Computed values

When a free-standing 1.09 nm thick (112) film of NbP (I41md) (10 atomic layers, unlike faces with the top one Nb-terminated, with 3.4 F atoms/nm² adsorbed in an ordered layer on the top face) is calculated with r²SCAN (remark: magnetic here, unlike the bulk, perhaps spuriously; functionals differ widely on its moments), the DOS(E$_{F}$) normalised by the number of atoms in the conductor is 0.439 states/(eV atom).